Computed values

Formula & Space group & Case & Functional & Average volume per atom [Å³ per atom] \\
\hline
TiZrPb₂O₆ & Pmm2 & -3% uniaxial strain along [010] & SevenNet-0 (machine-learned potential) & 15 \\